{"compound": "Ta(CH₃C(CH₂)CH₃)F₄ adsorbed on Al₃Ta(110) terminated by a layer of Al atoms", "method": "rev-vdW-DF2", "d_max(Ta-F) within the adsorbate [Å]": 2.24}